DFT results

Compound	Symmetry	Case	Functional	Remark	Magnetic moment [μB/atom]
Ag3Co2Cu3	C2/m, No. 12	-	HSE06	-	0.49
CrGaSe3	P21/m	sheet, 1 layer	LDA	-	0.60
Mn2CoO6	C2/m	-	r²SCAN	not the ground state	0.78
AlMn2Mo(110) slab	P4/mmm, No. 123	6.2-Å-thick slab	vdW-DF-C09	doubtful	0.63
orthorhombic erbium manganite(001) slab	-	5.2-Å-thick slab	HSE06	-	1.40
Ir2Se5TeV	Cm, No. 8	-	r²SCAN	-	0.23
NiPt8	I4/mmm, No. 139	-	PBEsol+SOC	-	0.17
FeNi5(101) slab	P4/mmm, No. 123	11.9-Å-thick slab	r²SCAN	-	1.10
VBiO3	Pnma	(100) surface, 5.6 Å film	PBEsol	-	0.20
MnTa(110) slab	Pm-3m, No. 221	8.6-Å-thick slab	LDA	-	0.27
Al2Co3NiPtTi3	Cm, No. 8	-	r²SCAN	-	0.47
Fe2CoNi3	P-3m1	(11-20) surface, 7.4 Å film	HSE06	doubtful: the cells may be in different spin or electronic states, so their differences needn't come from the stated change	1.78
BiCu2O4	I41/a, No. 88	-	PBEsol	-	0.05
Co3PdTi4	R-3m, No. 166	-	r²SCAN	-	0.27
Co2V2O7 (cobalt pyrovanadate)	C2/m, No. 12	(010) surface, 8.5-Å-thick slab	r²SCAN	doubtful: the cell isn't fully relaxed	0.55
FeTaNbO6	Cm	-	HSE06	-	0.44
Hf3Mn4Ta(110) slab	P4/mmm, No. 123	6.6-Å-thick slab	r²SCAN	-	1.01
Ba2CrF6	Cmce, No. 64	-	PBEsol	-	0.44
FeSO4 (ferrous sulphate)	Pmn21, No. 31	(100) surface, 8.9-Å-thick slab	PBEsol	not the ground state	0.67
Al2EuGa2(100) slab	I4/mmm, No. 139	6.3-Å-thick slab	HSE06	-	1.44
CoSe4Ti2	C2/m, No. 12	-	r²SCAN	-	0.16
LiCrSe2	-	(11-20) film, about 7 Å thick ({110} on the underlying cubic axes), with K for the outermost Li	r²SCAN	-	0.75
Bi2InSbTe6	-	(010) surface slab, thickness ≈ 10 Å, indices referred to the ordered cell, V substituted for the outermost Sb	r²SCAN	-	0.20
Co2Fe8Si(100) slab	C2/m, No. 12	13.7-Å-thick slab	HSE06	-	2.43